Simulation summary

| Formula | Symmetry | System | Theory | Electron affinity (EA) [eV] |
|---|---|---|---|---|
| orthorhombic MgHgZnS₃ | Imm2 | (010) facet, film thickness 4.0 Å | HSE06 | 3.51 |